rev-vdW-DF2 run on bare AlN(10-10), band of the Al-N stretch of N bonded to Al and two C (mixed with the motion of the slab's own bonds; one mode per cell) at the reacting site after the step SiMe3(NMe2) → SiMe3* + NMe2*, simulation cell of 0.9 nm² (remark: the product may have lower forms) finished: mean bond distance of the stretching bonds = 1.840 angstrom
HSE06 ΔSCF on r2SCAN geometries run on amorphous InGaZnO_x (In/Ga/Zn molar ratio 1/3/6), O atom (of a hydroxyl; neighbours Ga at 1.89 Å (which has 4 O), Zn at 2.00 Å (4 O); H at 0.969 Å; 0.97 Å from the defect) at interstitial H (charge +1; as a hydroxyl; nearest metals Ga at 2.4 Å, Zn at 2.4 Å, Ga at 2.6 Å, In at 2.9 Å and Ga at 3.1 Å) (remark: a learned potential made the glass; without the cell's charged background, about 0.2 eV higher per unit of positive charge) finished: O 1s BE shift vs. mean O BE of the defect-free film = 1.65 eV
HSE06 (relaxed in HSE06) run on interstitial F in amorphous InGaZnO4 (cooled at 270 K/ps), at a site where it rests at charge -1 as a fluoride ion, with F bonded to Ga at 2.05 Å, Ga at 2.07 Å, Zn at 2.12 Å, Fermi level at the conduction band minimum, against ½F2 (remark: a learned potential made the glass; not checked against measurements; one site in one model; includes a lasting rearrangement of the glass) finished: defect formation energy, q = -1 = -3.26 eV
r2SCAN+rVV10 run on Pca2_1 Hf0.5Zr0.5O2 (100) slab in vacuum (6 cation layers), P ∥ c, alternating Hf/Zr planes, 1 H2O(ads)/26 Å² on each face (remark: this method missed its lab check) finished: surface energy per unit area (mean of both faces, relative to the crystal and free H2O at 0 K) = 0.56 J/m2, ΔE_ads per H2O vs. the bare slab (exothermic if negative) = -2.094 eV
DD-PBE0 on r2SCAN+rVV10 geometries run on anatase-phase TiO2 in which tellurium replaces 3 of the titanium atoms in 8 formula units, single SQS, zero stress, space group P1 (remark: not checked against measurements; the anatase cell is partly reconstructed) finished: computed band gap Eg = 3.93 eV
DD-RSH-CAM run on anatase (TiO2), Co_i (remark: a lower state may be missing; this method missed its lab check on levels) finished: zero-phonon line for hole capture in charge state +2 = 2.36 eV, relaxation energy for hole capture in charge state +2 = 1.40 eV, average phonon energy for hole capture in charge state +2 = 70 meV, lower limit on the Huang–Rhys factor for hole capture by a center of charge +2 = 19.9, classical hole capture barrier (q = +2) = 0.17 eV, luminescence band maximum for radiative capture of a hole by the defect with charge +2 = 0.96 eV
harmonic transition-state theory on RPBE//rev-vdW-DF2 run on surface reaction Al(C2H5)F_ads → AlF_ads + C2H5_ads at the Al/Ni-terminated (110) surface of NiAl (remark: the saddle has no imaginary mode on a rigid slab) finished: log10 kf(200 °C) in s⁻¹ = 1.6, log10 kf(300 °C) in s⁻¹ = 3.5, log10 kf(400 °C) in s⁻¹ = 4.8, lg(k_rev/s⁻¹) at 300 °C, site-normalised, unit coverages = 9.5
r2SCAN+rVV10 run on a free-standing (010) film of 6 cation layers cut from polar orthorhombic (Pca21) HfO2, polar axis c, bare (remark: not checked against measurements) finished: longitudinal surface stress along the 5.04 Å edge of the surface cell (negative if compressive) = -2.23 N/m, tension-positive surface stress at right angles to the cell's 5.04 Å side = 1.14 N/m, magnitude of the surface stress fxy (x along the 5.04 Å cell edge) = 0.01 N/m
rev-vdW-DF2 run on Mo(C6H6)2* dissociation to Mo(C6H6)* + C6H6* on Mo3Si(110)-Si (remark: this method missed its lab check; the path may rise further; only an estimate, as no saddle converged) finished: ETS − EIS, with the adsorbed reactant as initial state = 2.25 eV, saddle-point energy with respect to the gaseous reactant = 1.27 eV
HSE06 run on interstitial-type H defect near the interface of a monoclinic HfO2(001) layer on non-crystalline SiO2, 3.2 Å into the amorphous SiO2 from interface 2, bonded to 1 O at charge +1, bonded to 1 Si at charge -1, Fermi level at the VBM of monoclinic HfO2, against H2 molecules (remark: one site in one model; not checked against measurements) finished: formation energy (q = 0) = 2.29 eV
r2SCAN + harmonic transition-state theory run on iridium in Fm-3m, I interstitial migration, on the way I takes a site of Ir and pushes that atom out, under 1 bar of I2, as if the solution stayed dilute and no compound formed (remark: not checked against measurements; the small cell strains the interstitial, raising its energy; the small cell strains the saddle, raising its energy) finished: log10 permeability in atoms/(m·s) at 100 °C = -178.1, log10 permeability in atoms/(m·s) at 400 °C = -91.0, log10 permeability in atoms/(m·s) at 800 °C = -50.5
HSE06 on r2SCAN geometries run on a-Ga-Zn-O (cation ratio Ga:Zn = 1:5), O atom (neighbours Zn at 1.89 Å (which has 3 O), Zn at 1.99 Å (3 O), Zn at 1.99 Å (4 O), Zn at 2.05 Å (4 O); 2.97 Å from the defect) at an O vacancy (charge +1; the missing O was bonded to 5 Zn; nearest metals Zn at 2.2 Å, Zn at 2.2 Å, Zn at 2.3 Å, Zn at 2.4 Å and Zn at 2.7 Å) (remark: a learned potential made the glass; it may ionize in a larger cell; this form is never the stable one in HSE06) finished: s-orbital spin population in the atom's PAW sphere = 0.009 electrons, α minus β p-electron population in the atom's PAW sphere = 0.044 electrons